1. C5H3BrN2O2 (space group P1), at 4 GPa: DFT-LDA conduction-band effective mass 1.51 m_0
2. La-Rh-Al-Sn compound La3RhAl3Sn2 (space group P-62m, #189): DFT (PBEsol) mean atomic volume 24 Å³ per atom
3. Ru2RhAl (space group P4/mmm): DFT (PBEsol) mean atomic volume 14 Å³ per atom
4. cesium potassium thallium chloride CsK2TlCl4 (space group P2/m, #10), biaxially strained by +1.5% in the (010) plane: HSE06+BSE median optical transition energy 7.180 eV